Simulation summary

Task: estimate the r2SCAN+rVV10 result for HfO$_{2}$ (100) [Pca2$_{1}$] on B (01$\bar{1}$2) [R$\bar{3}$m].
Answer: separation work 2.79 J/m^2, shortest interatomic distance across the interface 1.46 angstrom and interface dipole -1.06 eV

Task: estimate the r2SCAN+rVV10 result for BaZrO$_{3}$ (110) [Pm$\bar{3}$m] on BaTiO$_{3}$ (100) [P4mm].
Answer: separation work 1.93 J/m^2, shortest interatomic distance across the interface 1.84 angstrom and interface dipole -0.195 eV

Q: What does r2SCAN+rVV10 give for NaBr (100) [Fm$\bar{3}$m] on Ca$_{4}$Bi$_{2}$O (001) [I4/mmm]?
A: The separation work is 0.304 J/m^2, the shortest interatomic distance across the interface is 3.09 angstrom and the interface dipole is -0.705 eV.

Task: estimate the r2SCAN+rVV10 result for F-43m GaN(100) on F-43m ScAuSn(100), fit 2.
Answer: separation work 3.22 J/m^2, shortest interatomic distance across the interface 1.94 angstrom and interface dipole 2.52 eV